Calculated properties

Q: What does r2SCAN meta-GGA give for Co3GePdSi3 in R3, #146 (at 5 GPa)?
A: The lattice parameter a is 6.328 Å, the lattice parameter c is 7.949 Å, the density is 7.952 g/cm3, the ⟨dNN⟩ is 2.331 Å, the shortest Pd–neighbor distance in the first coordination shell is 2.412 Å and the maximum first-shell bond length around palladium is 2.800 Å.

Q: What does r2SCAN meta-GGA give for AgCa4N2Sn in Amm2, #38?
A: The maximum first-shell bond length around calcium is 2.520 Å.

Q: What does SevenNet-l3i5 (machine-learned potential) give for Br6CsKU in F-43m, #216 (+1.5% biaxial strain in the (111) plane)?
A: The cell volume per atom is 41 Å^3/atom.

Q: What does r2SCAN meta-GGA give for BiBr6InRb2 in Fm-3m, #225 (on the lattice of Rb2InBiI6)?
A: The median photon energy of the optical transitions is 4.557 eV.